First-principles data

According to HISS, a regular Si–Si linkage near the (110) Si/SiO2 interface (model #2) (1.9 Å into the Si from interface 2, at a site bonded to 1 O + 3 Si, Fermi level at the VBM of Si) (remark: one site in one model; not checked against measurements) has a formation energy from the neutral site as built, charge 0 of 0.00 eV.